First-principles data

With PBE, we obtain for In2GaAl2P5 in R3m (remark: without LO-TO splitting) a highest-frequency Γ mode without LO–TO splitting of 437 cm⁻¹. Calculations on ZnSiN2 in P3m1 with PBEsol (remark: without LO-TO splitting) yield a highest-frequency Γ mode without LO–TO splitting of 1000 cm⁻¹. Calculations on Ta2NbC3 in P-3m1 with PET-OMat-S (machine-learned potential) (remark: without LO-TO splitting) yield a highest-frequency Γ mode without LO–TO splitting of 623 cm⁻¹. With EAM (force field), we obtain for FePtNi in P3m1 (remark: without LO-TO splitting) a highest-frequency Γ mode without LO–TO splitting of 275 cm⁻¹. With MEAM (force field), we obtain for Pt3Ni4 in C2/m (remark: without LO-TO splitting) a highest-frequency Γ mode without LO–TO splitting of 245 cm⁻¹. With MACE-MPA-0 (machine-learned potential), we obtain for Fe2CoNi in P4/mmm (remark: without LO-TO splitting) a highest-frequency Γ mode without LO–TO splitting of 230 cm⁻¹. With PBE, we obtain for SnSi2Ge3 in Imm2 (remark: without LO-TO splitting) a highest-frequency Γ mode without LO–TO splitting of 388 cm⁻¹. With PET-MAD-S 1.6+D3(BJ) (machine-learned potential), we obtain for In2Te5 in Cmc21 (remark: without LO-TO splitting) a highest-frequency Γ mode without LO–TO splitting of 202 cm⁻¹. With SevenNet-0 (machine-learned potential), we obtain for BeFeCoSi in F-43m (remark: without LO-TO splitting) a highest-frequency Γ mode without LO–TO splitting of 440 cm⁻¹. With PET-OMat-S (machine-learned potential), we obtain for MnFeCo in I4mm (remark: without LO-TO splitting) a highest-frequency Γ mode without LO–TO splitting of 287 cm⁻¹. Calculations on HfTiN in Pmn21 with MACE-MPA-0 (machine-learned potential) (remark: without LO-TO splitting) yield a highest-frequency Γ mode without LO–TO splitting of 498 cm⁻¹. With MACE-MPA-0 (machine-learned potential), we obtain for W3Ge2Si4 in C2/m (remark: without LO-TO splitting) a highest-frequency Γ mode without LO–TO splitting of 378 cm⁻¹. With PET-OMat-S (machine-learned potential), we obtain for PdNi2 in P-3m1 (remark: without LO-TO splitting) a highest-frequency Γ mode without LO–TO splitting of 265 cm⁻¹. With MACE-MPA-0 (machine-learned potential), we obtain for VNbO4 in Imm2 (remark: without LO-TO splitting) a highest-frequency Γ mode without LO–TO splitting of 867 cm⁻¹. With Stillinger-Weber (force field), we obtain for CdHgSeTe in P3m1 (remark: without LO-TO splitting) a highest-frequency Γ mode without LO–TO splitting of 240 cm⁻¹. Calculations on Co2Cu2Al in Imm2 with EAM (force field) (remark: doubtful: it relaxed to a cell whose proportions differ from the given one's by over 8%; without LO-TO splitting) yield a highest-frequency Γ mode without LO–TO splitting of 290 cm⁻¹.